Relaxed structures from a DFT study of interstitial O near the interface of monoclinic HfO2(001) on amorphous SiO2

They can include metastable forms and reference structures, such as a clean host or a free molecule. Learned potentials proposed many of the starting structures, and made any amorphous part.

A periodic cell (Hf50O179Si39, charge +2), relaxed in r2SCAN:
268
Lattice="11.4649 0 0 0.1224 11.5557 0 0 0 26.6217" pbc="T T T"
O 10.498 1.835 0.1
O 0.539 4.086 0.051
O 2.882 8.646 0.106
O 7.941 8.831 0.115
O 3.459 11.322 0.086
O 1.173 6.743 0.194
O 6.151 4.146 0.277
O 2.79 2.288 0.523
O 9.653 5.288 0.54
O 0.583 9.318 0.499
O 7.447 0.257 0.637
Hf 5.658 11.393 0.701
O 5.427 6.974 0.799
Hf 3.504 6.78 1.013
Hf 9.995 9.008 0.979
Hf 0.785 2.235 1.213
Hf 7.762 4.489 1.225
Hf 9.146 0.781 1.4
Hf 4.721 3.184 1.389
Hf 0.134 5.577 1.583
Hf 2.409 10.106 1.551
Hf 6.826 7.971 1.671
O 1.191 0.311 1.773
O 8.298 2.676 1.781
O 3.607 4.877 1.75
O 5.862 9.71 1.885
O 10.647 7.356 2.007
O 5.485 1.44 2.368
O 10.141 10.683 2.406
O 0.923 3.773 2.544
O 7.761 6.155 2.459
O 3.3 8.36 2.577
O 10.815 1.75 2.731
O 8.615 8.663 2.721
O 6.301 4.021 2.804
O 1.716 6.284 2.793
O 3.881 10.97 2.759
O 3.567 2.851 3.245
O 10.356 5.124 3.244
O 8.164 0.562 3.296
O 1.261 9.739 3.28
O 5.912 7.582 3.504
Hf 0.216 0.002 3.651
Hf 7.151 2.293 3.68
Hf 2.633 4.614 3.695
Hf 9.505 6.971 3.713
Hf 4.851 9.345 3.744
Hf 3.992 1.045 4.029
Hf 1.782 7.934 4.135
Hf 8.678 10.296 4.097
Hf 10.872 3.35 4.152
Hf 6.335 5.681 4.167
O 1.95 0.787 4.398
O 8.863 3.063 4.476
O 4.333 5.405 4.461
O 6.663 10.04 4.45
O 11.241 7.562 4.566
O 5.886 1.308 5.043
O 1.326 3.632 5.103
O 8.238 5.924 5.12
O 10.562 10.543 5.052
O 3.664 8.246 5.165
O 11.156 1.462 5.325
O 4.379 10.721 5.343
O 6.606 3.779 5.367
O 2.072 6.077 5.406
O 8.959 8.383 5.373
O 3.613 2.029 5.915
O 1.381 8.957 5.945
O 8.295 11.262 5.949
O 10.516 4.355 5.984
O 5.975 6.58 6.058
Hf 1.609 1.728 6.261
Hf 8.487 4.046 6.339
Hf 10.859 8.629 6.341
Hf 6.291 10.951 6.291
Hf 3.946 6.368 6.363
Hf 9.911 0.421 6.704
Hf 5.338 2.752 6.705
Hf 3.128 9.655 6.748
Hf 0.792 5.072 6.773
Hf 7.716 7.339 6.789
O 2.138 11.435 7.03
O 8.911 2.196 7.075
O 4.381 4.533 7.117
O 6.713 9.11 7.089
O 11.327 6.853 7.229
O 6.237 1.042 7.673
O 1.708 3.36 7.706
O 10.903 10.282 7.654
O 8.601 5.641 7.781
O 4.021 7.955 7.776
O 0.126 1.319 7.931
O 4.794 10.527 7.93
O 7.011 3.633 7.977
O 2.468 5.928 8.038
O 9.371 8.197 8.035
O 8.875 0.1 8.554
O 4.326 2.442 8.555
O 11.218 4.722 8.649
O 2.046 9.314 8.552
O 6.693 7.044 8.697
Hf 7.842 1.826 8.884
Hf 5.685 8.808 8.939
Hf 1.088 11.117 8.87
Hf 3.39 4.232 8.961
Hf 10.259 6.526 9.061
Hf 4.699 0.593 9.296
Hf 0.343 2.912 9.315
Hf 7.122 5.2 9.422
Hf 9.403 9.822 9.375
Hf 2.517 7.539 9.45
O 9.667 2.727 9.577
O 2.705 0.286 9.651
O 7.404 9.574 9.702
O 5.112 4.929 9.854
O 0.538 7.137 9.929
O 11.297 10.131 10.217
O 6.585 0.818 10.274
O 2.116 3.184 10.305
O 8.986 5.425 10.428
O 4.441 7.737 10.417
O 0.473 1.05 10.516
O 7.312 3.335 10.516
O 5.142 10.223 10.509
O 9.308 1.753 10.63
O 2.839 5.61 10.642
O 9.694 7.95 10.732
O 4.341 1.597 11.098
O 2.129 8.813 11.162
O 8.997 10.834 11.211
O 11.284 3.778 11.274
Hf 2.339 1.195 11.531
O 6.732 6.084 11.543
Hf 9.226 3.711 11.593
Hf 7.059 10.48 11.603
Hf 4.733 5.906 11.656
Hf 0.111 8.307 11.71
Hf 10.599 0.136 11.833
Hf 6.176 2.203 11.812
Hf 3.931 9.413 11.924
Hf 1.592 4.57 12.016
O 7.424 8.718 12.316
O 3.058 11.09 12.298
Hf 8.412 7.039 12.359
O 5.029 3.835 12.521
O 1.488 6.934 12.567
O 10.985 9.919 12.695
O 2.548 2.874 12.841
O 7.214 0.668 12.905
O 7.722 3.034 13.019
O 4.05 7.664 13.039
O 0.773 0.615 13.094
O 9.73 1.479 13.129
O 9.379 4.985 13.106
O 5.464 10.493 13.095
O 10.502 7.135 13.174
O 3.268 5.371 13.265
O 4.775 1.568 13.63
Si 4.002 3.069 13.566
O 0.509 4.885 13.624
Si 2.734 6.867 13.62
Si 8.264 1.665 13.742
Si 10.606 5.656 13.957
O 1.57 9.771 14.224
Si 5.031 0.021 14.272
O 8.082 6.97 14.339
Si 0.838 11.262 14.434
O 10.804 11.012 15.041
O 3.837 3.501 15.064
O 2.284 7.375 15.085
O 3.91 10.959 15.055
O 6.112 0.214 15.435
O 8.114 1.714 15.35
O 10.45 5.442 15.546
Si 1.569 8.767 15.531
O 8.923 9.156 15.541
O 1.537 0.401 15.66
Si 8.204 7.7 15.768
O 11.478 8.614 15.907
Si 10.332 9.779 16.001
Si 6.817 1.377 16.305
Si 2.893 11.104 16.294
O 6.735 7.871 16.389
O 5.901 2.71 16.479
Si 4.526 3.578 16.517
O 2.387 9.592 16.67
O 4.731 5.153 16.777
O 9.016 6.927 16.962
Si 10.254 5.898 17.094
O 3.424 0.322 17.531
O 3.431 2.979 17.529
O 10.245 10.334 17.495
O 0.133 6.633 17.611
O 4.542 7.711 17.636
O 7.145 0.782 17.764
Si 6.048 8.322 17.771
Si 4.174 6.153 17.932
O 6.267 9.91 17.861
O 2.595 5.991 18.111
O 10.006 4.718 18.213
Si 3.045 1.667 18.375
O 1.472 1.617 18.699
Si 6.992 11.056 18.748
Si 1.199 6.387 18.797
Si 10.041 10.564 19.075
O 6.636 7.701 19.163
O 4.955 5.677 19.264
O 8.44 10.632 19.359
O 10.688 0.36 19.487
O 3.973 1.704 19.676
Si 10.703 4.39 19.68
O 0.646 5.19 19.728
O 1.377 7.728 19.661
Si 0.346 1.453 19.858
O 11.004 2.837 19.949
O 10.745 9.352 19.894
O 5.924 11.336 19.926
Si 6.132 6.448 20.052
O 7.378 5.476 20.326
Si 0.728 8.928 20.497
O 1.793 10.16 20.467
Si 4.8 0.778 20.703
O 9.791 4.865 20.933
O 1.141 1.028 21.23
O 5.816 1.723 21.517
O 5.469 6.842 21.493
O 3.646 0.022 21.59
Si 8.324 5.018 21.552
Si 2.165 11.269 21.604
O 5.203 4.208 21.989
O 7.737 3.599 22.137
O 0.534 8.493 22.053
Si 6.236 3.014 22.362
Si 5.031 5.715 22.567
O 8.298 6.177 22.717
O 1.685 10.633 23.044
O 3.544 5.857 23.131
Si 0.741 9.337 23.41
O 6.064 2.504 23.906
O 5.99 5.825 23.872
Si 7.387 6.587 24.005
O 10.771 9.781 23.996
O 10.133 0.688 24.33
O 7.111 8.154 24.271
O 11.245 2.978 24.41
O 1.701 4.696 24.362
O 8.271 10.412 24.505
O 3.546 1.441 24.595
Si 3.211 5.182 24.566
O 1.356 8.404 24.584
O 10.695 5.491 24.759
Si 9.8 10.76 24.804
Si 4.82 2.447 24.904
O 4.127 3.9 24.97
Si 0.325 4.355 25.058
Si 11.097 1.605 25.196
O 8.125 6.014 25.346
Si 7.273 9.403 25.296
O 1.133 1.069 25.675
O 3.412 6.22 25.749
O 5.949 10.198 25.737
Si 9.677 6.2 25.784
Si 2.764 1.093 25.973
O 10.135 7.71 26.016
Si 1.39 8.23 26.177
O 5.232 1.835 26.377
O 9.947 10.771 26.436

A periodic cell (Hf50O179Si39, charge +2), relaxed in r2SCAN:
268
Lattice="11.4649 0 0 0.1224 11.5557 0 0 0 26.6217" pbc="T T T"
O 0.536 4.081 0.031
O 10.502 1.824 0.071
O 2.88 8.647 0.092
O 7.943 8.834 0.102
O 3.464 11.321 0.076
O 1.18 6.736 0.196
O 6.135 4.148 0.266
O 2.784 2.286 0.509
O 9.658 5.28 0.535
O 0.58 9.313 0.488
O 7.445 0.265 0.605
Hf 5.657 11.394 0.688
O 5.429 6.979 0.769
Hf 3.508 6.782 0.993
Hf 9.991 9.007 0.968
Hf 0.78 2.234 1.194
Hf 7.753 4.494 1.206
Hf 9.143 0.784 1.377
Hf 4.708 3.186 1.391
Hf 2.404 10.106 1.539
Hf 0.127 5.572 1.572
O 3.597 4.885 1.739
Hf 6.821 7.974 1.655
O 1.185 0.311 1.754
O 8.292 2.681 1.76
O 5.858 9.716 1.873
O 10.642 7.355 1.995
O 5.474 1.436 2.36
O 7.75 6.157 2.438
O 10.131 10.685 2.383
O 0.913 3.771 2.526
O 3.291 8.357 2.561
O 10.803 1.749 2.707
O 8.608 8.663 2.708
O 6.294 4.02 2.792
O 1.698 6.281 2.791
O 3.868 10.967 2.754
O 3.555 2.855 3.233
O 10.336 5.12 3.224
O 8.145 0.56 3.26
O 1.25 9.74 3.263
O 5.896 7.582 3.48
Hf 0.21 0.007 3.634
Hf 7.139 2.289 3.664
Hf 2.618 4.619 3.688
Hf 9.497 6.972 3.699
Hf 4.842 9.349 3.733
Hf 3.976 1.048 4.021
Hf 10.857 3.35 4.133
Hf 1.769 7.935 4.119
Hf 8.669 10.304 4.077
Hf 6.32 5.685 4.15
O 1.937 0.795 4.383
O 4.32 5.406 4.449
O 6.656 10.031 4.444
O 8.85 3.045 4.476
O 11.228 7.559 4.557
O 5.87 1.32 5.025
O 10.549 10.552 5.029
O 1.306 3.637 5.08
O 8.22 5.932 5.096
O 3.648 8.254 5.145
O 11.143 1.47 5.303
O 4.373 10.727 5.335
O 6.596 3.79 5.362
O 2.059 6.08 5.394
O 8.949 8.392 5.364
O 3.596 2.039 5.901
O 10.495 4.386 5.943
O 1.367 8.964 5.925
O 8.28 11.308 5.907
O 5.955 6.602 6.034
Hf 1.588 1.746 6.257
Hf 8.477 4.066 6.322
Hf 3.928 6.376 6.35
Hf 10.848 8.628 6.331
Hf 6.287 10.963 6.278
Hf 9.903 0.425 6.683
Hf 5.322 2.758 6.691
Hf 3.111 9.663 6.728
Hf 0.766 5.074 6.761
Hf 7.694 7.355 6.77
O 2.118 11.441 7.008
O 8.973 2.247 7.117
O 4.359 4.543 7.106
O 6.725 9.138 7.104
O 11.313 6.867 7.232
O 6.219 1.055 7.644
O 10.88 10.29 7.627
O 1.65 3.369 7.682
O 8.568 5.665 7.748
O 3.999 7.965 7.754
O 0.093 1.31 7.902
O 4.788 10.526 7.923
O 7.015 3.636 7.974
O 2.438 5.94 8.023
O 9.344 8.2 8.035
O 8.82 0.087 8.512
O 4.3 2.453 8.531
O 2.015 9.315 8.524
O 11.148 4.721 8.61
O 6.655 7.049 8.67
Hf 1.072 11.125 8.837
Hf 7.914 1.888 8.887
Hf 3.334 4.231 8.93
Hf 5.654 8.814 8.938
Hf 10.23 6.526 9.062
Hf 4.747 0.609 9.245
Hf 0.145 2.9 9.327
Hf 9.339 9.834 9.339
Hf 7.108 5.218 9.403
Hf 2.474 7.553 9.432
O 2.734 0.284 9.59
O 5.091 4.929 9.836
O 7.361 9.537 9.759
O 9.639 2.425 9.875
O 0.506 7.13 9.939
O 2.022 3.193 10.246
O 11.227 10.108 10.183
O 6.617 0.853 10.25
O 0.465 0.978 10.448
O 8.973 5.371 10.364
O 4.389 7.772 10.388
O 7.335 3.321 10.52
O 5.117 10.266 10.533
O 2.819 5.62 10.61
O 9.65 7.941 10.765
O 4.363 1.631 11.044
O 2.065 8.866 11.133
O 8.945 10.923 11.15
O 11.272 3.851 11.254
Hf 2.373 1.317 11.372
O 6.721 6.161 11.493
Hf 9.225 3.654 11.569
Hf 4.72 5.956 11.598
Hf 7.02 10.485 11.632
Hf 11.521 8.322 11.717
Hf 6.16 2.227 11.796
Hf 10.723 11.554 11.755
Hf 3.81 9.534 11.903
Hf 1.571 4.614 11.98
O 2.895 11.209 12.335
Hf 8.372 7.062 12.406
O 7.465 8.797 12.446
O 5.056 3.916 12.472
O 1.463 6.973 12.546
O 11.148 9.977 12.744
O 0.724 1.078 12.799
O 9.661 1.581 12.839
O 2.599 2.974 12.77
O 7.192 0.669 12.877
O 7.678 3.064 13.031
O 9.4 4.997 13.031
O 3.994 7.799 13.009
O 5.295 10.587 13.144
O 3.296 5.457 13.227
O 10.466 7.17 13.232
Si 4.024 3.188 13.533
O 4.809 1.684 13.595
O 0.531 4.938 13.621
Si 2.724 6.938 13.583
Si 8.259 1.675 13.66
Si 10.59 5.651 13.935
O 0.993 1.126 14.145
Si 4.928 0.156 14.3
O 8.003 6.837 14.361
O 1.595 9.943 14.47
O 3.882 3.595 15.045
Si 0.785 11.278 14.991
O 2.285 7.417 15.061
O 10.69 10.983 15.236
O 3.738 11.445 15.18
O 8.18 1.638 15.274
O 6.094 0.219 15.402
O 10.391 5.33 15.508
O 9.09 8.902 15.491
Si 1.726 8.813 15.665
Si 8.216 7.553 15.785
Si 10.33 9.662 16.148
Si 6.868 1.36 16.247
O 0.212 8.732 16.217
O 1.36 0.15 16.384
O 5.989 2.726 16.392
O 6.791 7.888 16.429
Si 4.604 3.581 16.487
Si 2.989 11.096 16.574
O 2.781 9.481 16.713
O 4.794 5.143 16.828
O 8.977 6.746 16.992
Si 10.24 5.742 17.076
O 3.541 2.909 17.487
O 0.147 6.465 17.527
O 9.967 10.149 17.613
O 7.191 0.774 17.712
O 4.622 7.689 17.704
O 3.543 0.273 17.825
Si 6.126 8.306 17.83
O 6.361 9.891 17.939
Si 4.22 6.14 17.978
O 2.632 6.011 18.133
O 10.017 4.588 18.224
Si 3.135 1.721 18.487
O 1.555 1.741 18.771
Si 1.185 6.332 18.757
Si 7.014 11.114 18.777
O 6.716 7.655 19.206
Si 9.996 10.585 19.159
O 10.781 0.347 19.331
O 4.979 5.651 19.317
O 8.426 10.8 19.529
O 1.236 7.711 19.58
Si 10.719 4.334 19.703
O 0.667 5.132 19.707
O 4.013 1.884 19.817
Si 0.384 1.44 19.852
O 5.883 11.437 19.874
O 10.995 2.787 20.026
O 10.697 9.414 20.032
Si 6.177 6.41 20.086
O 7.405 5.414 20.351
Si 0.697 8.897 20.508
O 1.813 10.086 20.461
Si 4.807 0.831 20.751
O 9.826 4.861 20.95
O 1.122 0.947 21.227
O 5.521 6.818 21.524
O 3.644 0.008 21.561
O 5.856 1.666 21.638
Si 8.359 4.988 21.582
Si 2.175 11.208 21.59
O 5.257 4.18 22.012
O 0.563 8.422 22.057
O 7.793 3.565 22.177
Si 6.288 2.995 22.42
Si 5.057 5.686 22.582
O 8.306 6.153 22.739
O 1.708 10.575 23.034
O 3.557 5.827 23.109
Si 0.749 9.291 23.402
O 5.991 5.807 23.903
O 6.113 2.539 23.977
Si 7.386 6.575 24.019
O 10.778 9.759 23.969
O 10.151 0.669 24.301
O 1.69 4.707 24.342
O 7.112 8.145 24.266
O 11.249 2.97 24.387
O 8.279 10.399 24.481
O 3.572 1.437 24.591
Si 3.203 5.179 24.553
O 1.351 8.365 24.583
O 10.68 5.479 24.745
Si 9.811 10.743 24.778
Si 4.83 2.458 24.922
O 4.109 3.896 24.972
Si 0.319 4.349 25.04
Si 11.105 1.593 25.17
Si 7.278 9.402 25.281
O 8.118 6.01 25.368
O 1.143 1.061 25.646
O 3.408 6.227 25.726
O 5.955 10.201 25.72
Si 9.677 6.194 25.781
Si 2.77 1.09 25.96
O 10.138 7.703 26.005
Si 1.388 8.22 26.176
O 5.227 1.838 26.394
O 9.95 10.762 26.411

A periodic cell (Hf50O179Si39, charge +2), relaxed in r2SCAN:
268
Lattice="11.4649 0 0 0.1224 11.5557 0 0 0 26.6217" pbc="T T T"
O 0.536 4.076 0.038
O 10.5 1.822 0.083
O 2.879 8.641 0.094
O 7.94 8.83 0.107
O 3.461 11.315 0.082
O 1.176 6.733 0.19
O 6.137 4.142 0.271
O 2.784 2.28 0.516
O 9.656 5.277 0.538
O 0.581 9.308 0.491
O 7.447 0.256 0.616
Hf 5.658 11.391 0.691
O 5.427 6.973 0.779
Hf 3.505 6.775 0.995
Hf 9.991 9.003 0.969
Hf 0.782 2.227 1.202
Hf 7.754 4.487 1.21
Hf 9.143 0.778 1.385
Hf 4.71 3.18 1.39
Hf 2.404 10.099 1.542
Hf 0.128 5.568 1.573
O 3.596 4.877 1.742
Hf 6.821 7.969 1.658
O 1.185 0.304 1.763
O 8.295 2.676 1.769
O 5.854 9.709 1.875
O 10.641 7.349 1.996
O 5.475 1.433 2.363
O 7.751 6.152 2.442
O 10.134 10.679 2.392
O 0.915 3.766 2.533
O 3.292 8.353 2.565
O 10.807 1.742 2.722
O 8.609 8.659 2.71
O 6.295 4.016 2.796
O 1.7 6.278 2.79
O 3.868 10.964 2.759
O 3.559 2.851 3.242
O 10.34 5.115 3.229
O 8.15 0.556 3.271
O 1.254 9.735 3.274
O 5.902 7.579 3.489
Hf 0.214 0 3.645
Hf 7.141 2.285 3.667
Hf 2.618 4.612 3.689
Hf 9.497 6.966 3.699
Hf 4.843 9.343 3.735
Hf 3.976 1.043 4.025
Hf 10.861 3.345 4.14
Hf 1.771 7.927 4.124
Hf 8.673 10.297 4.082
Hf 6.322 5.679 4.152
O 1.938 0.793 4.392
O 6.657 10.035 4.443
O 8.853 3.039 4.481
O 4.321 5.403 4.451
O 11.229 7.559 4.555
O 5.872 1.313 5.029
O 10.554 10.543 5.041
O 1.311 3.627 5.091
O 8.222 5.925 5.1
O 3.65 8.248 5.15
O 11.148 1.464 5.328
O 4.371 10.72 5.339
O 6.599 3.782 5.365
O 2.059 6.071 5.396
O 8.947 8.385 5.362
O 3.6 2.022 5.916
O 1.37 8.945 5.941
O 8.286 11.295 5.92
O 10.498 4.375 5.95
O 5.957 6.588 6.041
Hf 1.593 1.736 6.273
Hf 8.48 4.057 6.325
Hf 10.848 8.618 6.332
Hf 6.288 10.96 6.277
Hf 3.929 6.365 6.351
Hf 9.907 0.414 6.698
Hf 5.326 2.753 6.696
Hf 3.112 9.657 6.732
Hf 0.771 5.059 6.766
Hf 7.696 7.347 6.768
O 2.101 11.424 7.013
O 8.975 2.237 7.12
O 4.357 4.532 7.107
O 6.715 9.126 7.094
O 11.305 6.848 7.222
O 6.223 1.047 7.648
O 10.886 10.275 7.644
O 1.654 3.353 7.697
O 8.57 5.657 7.752
O 3.998 7.955 7.759
O 4.784 10.524 7.92
O 0.095 1.294 7.953
O 7.019 3.631 7.977
O 2.44 5.924 8.024
O 9.345 8.196 8.025
O 8.831 0.084 8.524
O 4.32 2.456 8.544
O 2.032 9.321 8.549
O 11.151 4.705 8.617
O 6.667 7.048 8.678
Hf 7.92 1.884 8.892
Hf 3.336 4.219 8.941
Hf 5.662 8.81 8.931
Hf 1.079 11.121 8.866
Hf 10.222 6.511 9.051
Hf 4.748 0.605 9.241
Hf 9.359 9.823 9.337
Hf 0.153 2.897 9.354
Hf 7.104 5.211 9.41
Hf 2.486 7.535 9.429
O 2.719 0.338 9.568
O 7.373 9.556 9.736
O 5.091 4.93 9.839
O 9.641 2.434 9.874
O 0.507 7.112 9.91
O 11.246 10.113 10.199
O 6.618 0.849 10.254
O 2.031 3.186 10.271
O 8.97 5.368 10.374
O 4.406 7.771 10.392
O 7.329 3.315 10.523
O 5.12 10.262 10.514
O 0.469 0.99 10.575
O 2.826 5.611 10.62
O 9.652 7.932 10.738
O 4.354 1.599 11.053
O 2.077 8.79 11.135
O 8.969 10.919 11.154
O 11.271 3.85 11.274
Hf 2.384 1.281 11.41
O 6.717 6.136 11.513
Hf 9.218 3.65 11.575
Hf 4.715 5.942 11.619
Hf 7.028 10.481 11.614
Hf 11.524 8.269 11.693
Hf 6.154 2.217 11.797
Hf 10.725 11.518 11.809
Hf 3.848 9.493 11.895
Hf 1.568 4.604 11.997
O 2.765 11.089 12.197
Hf 8.371 7.057 12.404
O 7.449 8.783 12.408
O 5.016 3.892 12.466
O 1.456 6.911 12.524
O 11.091 9.887 12.735
O 9.659 1.579 12.809
O 2.556 2.916 12.809
O 7.196 0.656 12.878
O 7.666 3.051 13.029
O 3.996 7.743 12.987
O 9.384 4.971 13.058
O 5.297 10.577 13.108
O 10.467 7.136 13.2
O 0.791 0.739 13.285
O 3.276 5.429 13.263
Si 4.001 3.159 13.541
O 4.804 1.663 13.585
O 0.522 4.92 13.639
Si 2.704 6.923 13.584
Si 8.264 1.668 13.655
Si 10.579 5.636 13.946
Si 4.959 0.133 14.281
O 0.354 1.636 14.342
O 8.039 6.883 14.362
O 1.519 10.071 14.457
Si 0.726 11.506 14.859
O 2.235 7.517 15.004
O 3.868 3.554 15.054
O 3.757 11.384 15.115
O 10.661 11.065 15.174
O 8.184 1.64 15.269
O 6.107 0.214 15.395
O 10.389 5.354 15.524
O 8.985 9.039 15.493
Si 1.62 8.907 15.595
Si 8.217 7.624 15.778
O 0.1 8.734 16.1
Si 10.291 9.757 16.084
O 1.4 0.335 16.227
Si 6.872 1.361 16.244
O 5.988 2.726 16.387
O 6.771 7.854 16.427
Si 4.604 3.585 16.489
Si 2.945 11.142 16.496
O 2.635 9.552 16.703
O 4.79 5.156 16.792
O 9.036 6.864 16.978
Si 10.262 5.817 17.08
O 3.547 2.94 17.51
O 0.185 6.515 17.521
O 10.029 10.257 17.571
O 3.532 0.295 17.746
O 7.187 0.778 17.71
O 4.604 7.704 17.698
Si 6.114 8.308 17.82
O 6.366 9.892 17.909
Si 4.227 6.143 17.959
O 2.645 5.995 18.138
O 10.016 4.672 18.236
Si 3.134 1.715 18.464
O 1.557 1.724 18.765
Si 1.211 6.367 18.758
Si 7.018 11.104 18.764
Si 10.014 10.608 19.135
O 6.703 7.67 19.204
O 5.007 5.642 19.282
O 10.768 0.378 19.391
O 8.435 10.779 19.498
O 1.296 7.746 19.577
Si 10.726 4.381 19.705
O 0.666 5.19 19.721
O 4.02 1.849 19.792
Si 0.392 1.469 19.863
O 5.891 11.408 19.872
O 11.021 2.832 20
O 10.719 9.413 19.975
Si 6.178 6.414 20.075
O 7.413 5.431 20.353
Si 0.716 8.926 20.49
O 1.812 10.133 20.46
Si 4.819 0.817 20.741
O 9.831 4.872 20.965
O 1.142 0.994 21.242
O 5.503 6.81 21.508
O 3.656 0.018 21.576
O 5.874 1.669 21.608
Si 8.361 4.999 21.586
Si 2.18 11.242 21.599
O 5.249 4.173 22.003
O 0.565 8.454 22.041
O 7.788 3.576 22.179
Si 6.287 2.992 22.408
Si 5.051 5.68 22.573
O 8.308 6.163 22.745
O 1.706 10.598 23.038
O 3.554 5.819 23.11
Si 0.752 9.308 23.396
O 5.99 5.802 23.891
O 6.1 2.523 23.961
Si 7.381 6.574 24.021
O 10.778 9.765 23.968
O 10.143 0.671 24.311
O 1.69 4.704 24.349
O 7.102 8.141 24.273
O 11.249 2.966 24.396
O 8.278 10.394 24.486
O 3.563 1.43 24.593
Si 3.205 5.173 24.555
O 1.352 8.377 24.578
O 10.678 5.474 24.75
Si 9.809 10.742 24.783
Si 4.826 2.447 24.917
O 4.11 3.889 24.973
Si 0.319 4.346 25.047
Si 11.102 1.591 25.18
Si 7.274 9.399 25.286
O 8.113 6.007 25.37
O 1.138 1.057 25.658
O 3.412 6.22 25.728
O 5.952 10.199 25.724
Si 9.674 6.19 25.783
Si 2.768 1.084 25.965
O 10.133 7.7 26.007
Si 1.387 8.218 26.171
O 5.226 1.83 26.39
O 9.951 10.757 26.416
